V3GeN in Cmcm, r2SCAN structure, axes a < c < b
functional: PBEsol + Boltzmann transport with a constant relaxation time
remark: the same calculation in r2SCAN missed its lab check on Hall coefficients for a constant mean free path; a lower, magnetic state may exist; a component's sign depends on the scattering that is assumed
ordinary weak-field Hall coefficient at 295 K (negative if electron-like) (field along a): -0.823 ×10⁻¹⁰ m³/C
ordinary weak-field Hall coefficient at 295 K (negative if electron-like) (field along b): -1.44 ×10⁻¹⁰ m³/C
ordinary weak-field Hall coefficient at 295 K (negative if electron-like) (field along c): -4.77 ×10⁻¹⁰ m³/C
ordinary weak-field Hall coefficient at 295 K (negative if electron-like) (averaged over directions): -2.34 ×10⁻¹⁰ m³/C

V_O at a (100) 180° domain wall in tetragonal BaTiO₃, a, b lattice-matched to SrTiO₃, defect charge +2 e, position (0.5, 0.5, 0) in fractions of the non-polar parent unit cell, 1 defect/65 Å² of domain wall
functional: r²SCAN+rVV10
remark: not checked against measurements; the defect partly reverses its neighbours; uncorrected for its images' field, which can attract the wall
binding energy to the wall (positive if they attract): 0.033 eV
size of its energy difference between the two domains: 0.000 eV

the aqueous equilibrium [MoO2(HPO4)(OH)(H2O)2]⁻ + H3PO4 ⇌ [MoO2(H2PO4)2(OH)(H2O)]⁻ + H2O, ligand, in any protonation state: phosphate
functional: ωB97M-V/SMD//B3LYP-D4 with 12 explicit outer waters
remark: not checked against measurements, and ωB97M-V/SMD's mean absolute error on binding constants is 1.8 log units
log10 of the equilibrium constant at 25 °C: 0.0
standard Gibbs energy of reaction at 25 °C: -0.2 kJ/mol

Cl-modified Si(100) (5.1 Cl atoms/nm² added to the clean p(2×2) buckled-dimer surface), recoil ejection of Cl from the surface, primary knock-on atom Cl in the topmost position, 1 Cl–Si bond to the slab, directed along the normal toward vacuum, 1.18 nm² cell, 0 K
functional: DFT-r2SCAN
length of its Cl-Si bond to the surface (before the kick): 2.06 Å
Bader charge of the kicked Cl (before the kick): -0.74 e

bare Ru(0001), ordered monolayer of the alkyne C6H10 (R-C≡CH → RCC* + ½ H2, R = butyl), 3.97 molecules per nm², 1 per cell
functional: optB88-vdW on rev-vdW-DF2 geometries
remark: this kind of calculation missed its lab check; such changes were mostly too negative; noisy by about 0.05 eV
change in work function on coating: -1.25 eV

wurtzite-structure GaN with 33.3% of its cation sites occupied by Gd, single-domain (0001) epitaxial film, +3% biaxial strain, alloy modeled by one Ga₃₂Gd₁₆N₄₈ SQS
functional: r²SCAN+rVV10
remark: not checked against measurements
elastic constant C11: 204 GPa
elastic constant C12: 104 GPa
elastic constant C13: 101 GPa
elastic constant C33: 207 GPa
elastic constant C44: 70 GPa

Ca2Cu2Ga in Immm, r2SCAN structure, axes a < b < c
functional: r²SCAN+SOC + Boltzmann transport with a constant relaxation time
remark: the same calculation in r2SCAN missed its lab check on Hall coefficients for a constant mean free path; the mean Hall coefficient's sign depends on the scattering that is assumed; so anisotropic that a polycrystal's value can lie far from the mean
ordinary weak-field Hall coefficient at 295 K (negative if electron-like) (field along a): -2.81 ×10⁻¹⁰ m³/C
ordinary weak-field Hall coefficient at 295 K (negative if electron-like) (field along b): 0.842 ×10⁻¹⁰ m³/C
ordinary weak-field Hall coefficient at 295 K (negative if electron-like) (field along c): 1.41 ×10⁻¹⁰ m³/C
ordinary weak-field Hall coefficient at 295 K (negative if electron-like) (averaged over directions): -0.184 ×10⁻¹⁰ m³/C

Mg-doped wurtzite AlN with 12.5% cation substitution and compensating N vacancies on 4.17% of N sites, fully relaxed, single Al₄₂Mg₆N₄₆ SQS, single domain
functional: DFT-r2SCAN
remark: not checked against measurements
elastic constant C11: 337 GPa
elastic constant C12: 125 GPa
elastic constant C13: 101 GPa
elastic constant C33: 299 GPa
elastic constant C44: 102 GPa

an interstitial N2 molecule in amorphous Ga-Zn oxide (Ga:Zn = 2:1), charge 0, as an N2 molecule, with N bonded to no metal, and N bonded to Zn at 2.20 Å
functional: DFT-r2SCAN
remark: a learned potential made the glass
N-N bond length: 1.092 Å
highest harmonic wavenumber of the defect's atoms, with the host held: 2399 cm-1
mean Bader charge of that N: -0.04 e

amorphous indium-zinc oxide (1:1 In:Zn), O atom (bonded to 3 In; 2.88 Å from the defect) at interstitial H (charge -1; as H on metal; nearest metals Zn at 1.6 Å, In at 2.1 Å, In at 2.3 Å, Zn at 2.6 Å and Zn at 3.1 Å)
functional: DFT-r2SCAN
remark: not checked against measurements; a learned potential made the glass; usually not the lowest form at this charge; includes a lasting rearrangement of the glass; without the cell's charged background, about 0.2 eV higher per unit of positive charge; with the core hole its sign may differ
initial-state O 1s binding-energy shift (relative to its element's mean in the defect-free film): -0.22 eV
initial-state O 1s binding-energy shift (relative to the same atom without the defect): -0.01 eV

Ni(acac)2 adsorbed on Al/Ni-terminated NiAl(110) precovered with 7.3 CH3 per nm², 1.64 nm² cell, acac: acetylacetonate
functional: optB88-vdW//rev-vdW-DF2
remark: the same calculation in rev-vdW-DF2 missed its lab check on clean surfaces; it binds differently on the clean surface
change in adsorption energy from the clean surface (positive if weaker): 0.90 eV

PtCl₄(OH)₂²⁻ (aq), singlet state, octahedral geometry
functional: B3LYP-D4/C-PCM with no outer waters
shortest bond length from Pt to Cl: 2.372 Å
longest bond length from Pt to Cl: 2.383 Å
bond length from Pt to hydroxide: 2.019 Å

net deposition reaction 2Ru(CO)₅(g) + 3SiH₃N(CH₃)₂(g) = Ru₂Si₃(s) + 3CH₃NCH₂(g) + 10CO(g) + 6H₂(g)
functional: CCSD(T) with measured sublimation enthalpies and rev-vdW-DF2's formation energy of the solid
reaction enthalpy at 298 K: 3.90 eV

beta-Si3N4 in P63/m, interstitial Au, charge -2, spin 1/2, about Cs symmetry, nucleus: Si with 4 N at 1.78 to 1.89 Å and 1 Si at 2.47 Å, with the most spin, mean of 2 alike
functional: DFT-HSE06
remark: this charge is never the stable one; the isotropic part lacks core polarization
isotropic ²⁹Si hyperfine coupling a: -208 MHz
axial ²⁹Si hyperfine coupling b (A∥ = a + 2b): -23.6 MHz

(001) slab in vacuum with 6 cation layers cleaved from bulk θ-Al₂O₃ (space group C2/m), indexing cell 11.8 × 2.9 × 5.6 Å, surface cell 2×1, H₂O coverage per face: 1 per 34 Å²
functional: r²SCAN on r²SCAN+rVV10 geometries
remark: not checked against measurements; sensitive to the arrangement of H
magnitude of the difference between its faces' vacuum levels: 0.00 eV

amorphous Ga-Zn oxide (Ga:Zn = 1:5), O atom (neighbours Ga at 1.91 Å (which has 4 O), Zn at 2.02 Å (3 O), Zn at 2.04 Å (4 O), Zn at 2.10 Å (4 O); 3.43 Å from the defect) at an O vacancy (charge +1; the missing O was bonded to 1 Ga and 2 Zn; nearest metals Zn at 1.7 Å, Zn at 1.8 Å, Ga at 2.5 Å, Zn at 2.7 Å and Zn at 2.8 Å)
functional: HSE06 on r²SCAN geometries
remark: a learned potential made the glass; this form is never the stable one in HSE06
net s spin on the atom (in its PAW sphere): 0.005 electrons
net p spin on the atom (in its PAW sphere): 0.038 electrons

gas-phase ion-pair formation e⁻ + SnMe2Cl2 → SnMeCl2⁻ + CH3⁺ + e⁻
functional: r²SCAN-D4//ωB97X-D3(BJ)
remark: not checked against measurements
thermochemical threshold energy at 0 K: 9.75 eV

am-InGaZnO₄, In atom (neighbours O at 2.08, 2.10, 2.13, 2.15 and 2.16 Å; nearest metal Zn at 2.94 Å; 4.05 Å from the defect) at interstitial H (charge 0; as H on metal; nearest metals Zn at 1.6 Å, In at 2.0 Å, Zn at 2.5 Å, Zn at 2.7 Å and Ga at 3.0 Å)
functional: LAK on r²SCAN geometries
remark: a learned potential made the glass; the structure isn't a minimum in HSE06; the isotropic part lacks core polarization; this form is never the stable one in HSE06
isotropic ¹¹⁵In hyperfine coupling: -40.2 MHz
principal ¹¹⁵In hyperfine value (smallest in size): -38.8 MHz
principal ¹¹⁵In hyperfine value (middle in size): -40.5 MHz
principal ¹¹⁵In hyperfine value (largest in size): -41.4 MHz

Mo5Si3 in I4/mcm, (100) surface, outer planes as cut: Si2/Mo2/Mo2Si2/Mo2 at depths of 0.0/0.9/1.6/2.4 Å, axes: 9.7 × 9.7 × 4.9 Å
functional: r²SCAN+rVV10//rev-vdW-DF2
remark: not checked against measurements
work function: 5.06 eV

SiH₃Br adsorbed on the (101̄2) facet of NbSi₂ with Si as the terminating layer
functional: rev-vdW-DF2
remark: this method missed its lab check on binding energies
harmonic free energy of adsorption at 10 Pa (200 °C): 0.22 eV
harmonic free energy of adsorption at 10 Pa (300 °C): 0.47 eV
harmonic free energy of adsorption at 10 Pa (400 °C): 0.72 eV

180° domain wall on the (101̄0) plane in wurtzite CuI, IDB* (zigzag) inversion domain wall, biaxial strain +3% normal to the polar axis
functional: r²SCAN+rVV10
remark: not checked against measurements; small changes of the gap are unreliable
calculated band gap (of a single domain, on the supercell's k-mesh): 1.65 eV
calculated band gap (with the walls, on the supercell's k-mesh): 1.64 eV
valence band edge relative to a single domain's: -0.05 eV
conduction band edge relative to a single domain's: -0.06 eV

the gas-phase dissociative ionization e⁻ + SO2(OH) → SO(OH) + O⁺ + 2 e⁻
functional: B2GP-PLYP-D3(BJ)//ωB97X-D3(BJ)
remark: not checked against measurements
thermochemical threshold energy at 0 K: 17.33 eV

elementary step cyclo[C(CH₃)CH₂CH₂CH₂CH]* → cyclo[C(CH₃)CH₂CH₂CHCH]* + H* on the Pt(111) surface
functional: harmonic transition-state theory on r²SCAN+rVV10//rev-vdW-DF2
remark: the same calculation in rev-vdW-DF2 missed its lab check on barriers
log10 of the forward rate constant in s⁻¹ (200 °C): 7.6
log10 of the forward rate constant in s⁻¹ (300 °C): 8.6
log10 of the forward rate constant in s⁻¹ (400 °C): 9.3
log10 of the backward rate constant in s⁻¹ (300 °C, per site at unit coverages): 3.9
log10 of the reaction probability per collision from the gas (300 °C): 0.0

gallium nitride GaN, S-for-N substitution (SN)
functional: DFT-r2SCAN
distance from the S atom to its nearest neighbour, Ga (charge +1): 2.23 Å
displacement of the S atom from the lattice site (charge +1): 0.04 Å